Formula  Symmetry  Case  Functional  Remark  Result
BaCoSi2  -  (100) surface slab, thickness t ≈ 10 Å (ordered-cell indices), Ca substitution at the outermost Ba sites  r2SCAN meta-GGA  -  E_vac − EF 3.76 eV
La8Sb4AsS3  C2/m  -  r2SCAN meta-GGA  -  density ρ 5.922 g cm⁻³; average nearest-neighbor distance ⟨dNN⟩ 3.105 Å; unit cell dimension a 15.35 Å; unit-cell edge length b 8.897 Å; cell length c 8.876 Å; lattice angle β of the conventional cell 125.0 degrees
Mn2IrCo2NiGa2  P-4m2  Cu substituting for Co (site 1 of 2), 1 in 8  MACE-MPA-0 (machine-learned potential)  -  substitutional energy 0.45 eV
InGa2As2Sb  Imm2  (100) surface, film thickness 8.4 Å  PBEsol+D3  -  IP 4.67 eV
Ag2TlAlS4  I-4  Zn on the Ag site (Zn_Ag) (site 1 of 2), sublattice concentration 1/8  HSE06 hybrid DFT  doubtful: it includes the strain energy of another functional's geometry  substitutional energy -0.31 eV
Ta3VMn4Co8  Pm-3m  -  MACE-MPA-0 (machine-learned potential)  -  atomic volume 13.0 Å^3/atom
Ru2Pt2NiAl5  P4/mmm  neutral Al-on-Pt antisite (Al_Pt), 40-atom simulation cell, with respect to the elemental phases  r2SCAN meta-GGA  -  energy of formation 1.90 eV
FePTe  P21/c  -  HISS  -  calculated band gap Eg 1.87 eV